First-principles data

CoRhSb2 in P-3m1 was studied in DFT-r2SCAN, where its volume per atom equals 18 A^3/atom.